r2SCAN+U predicts that MnBr3 (R-3c) has a ρ of 4.51 g/cm^3, an energy relative to competing phases of 148 meV atom⁻¹ and a N(E_F) of 0.46 per eV per atom.
r2SCAN+D4 gives Pt₂Te₃ (P2₁/m, monoclinic) a ρ of 10.88 g/cm^3 and a N(E_F) of 0.38 per eV per atom.
DFT-r2SCAN predicts that LiCrS₂ (R3̄m, rhombohedral) has a magnetization M of 0.00 Bohr magnetons per atom.
DFT-HSE06 gives Ag₂CrO₄ (Fd3̄m, cubic) a computed smallest direct band-gap energy E_g,dir of 2.49 eV.
DFT-r2SCAN predicts that Ta2W5Ni2 (I4/mmm) has an enthalpy of formation of -0.12 eV/atom.
r2SCAN with spin-orbit coupling predicts that BaCaPb (Pnma, orthorhombic) has a spin splitting at the top of the valence band with the r2SCAN meta-GGA of 0.000 meV, a r2SCAN Rashba coefficient α_R at the valence band maximum of 0.00 eV Å, a spin splitting at the bottom of the conduction band with the r2SCAN meta-GGA of 0.000 meV, a Rashba parameter at the conduction band minimum (r2SCAN) of 0.00 eV Å and a valley splitting at the valence band maximum (r2SCAN) of 0.000 meV.
r2SCAN+U gives MnFe₂O₂F₄ (P4̄2₁m, tetragonal) a mean atomic volume of 11.6 Å3/atom.
DFT-PBE gives TbOsGa3 (Pm-3m) an enthalpy of formation of -0.47 eV/atom.
DFT-r2SCAN gives RbK₂Cu₃P₂ (R3̄m, rhombohedral) a ρ of 3.65 g/cm^3, an energy relative to competing phases of -15 meV atom⁻¹ and a cohesive energy of 3.03 eV/atom.
DFT-PBEsol predicts that AgCoS2 (R-3m) has a ρ of 5.80 g/cm^3.
DFT-r2SCAN gives LaPtSi (P2₁3, cubic) a mean atomic volume of 22.4 Å3/atom.
DFT-PBE gives Re₃Pt (P6₃/mmc, hexagonal) a magnetization M of 0.00 Bohr magnetons per atom.
Experimentally, LiBO2 (P21/c) has a formation enthalpy of -1032.2 kJ/mol (298.15 K). DFT-HSE06 gives LiBO₂ (Cmc2₁, orthorhombic) an enthalpy of formation of -2.42 eV/atom.
DFT-HSE06 gives CaTaO2N (P1) an enthalpy of formation of -2.46 eV/atom.
DFT-r2SCAN predicts that Li₄SiO₄ (I4̄2m, tetragonal) has a bulk elastic modulus of 86 GPa.
In experiments on TaRe3 (I-43m), the density is 19.3 g/cm³ (approximate). DFT-r2SCAN gives TaRe₃ (P6₃/mmc, hexagonal) (non-spin-polarized) a ρ of 19.74 g/cm^3, a cohesive energy of 7.52 eV/atom and a N(E_F) of 1.145 per eV per atom.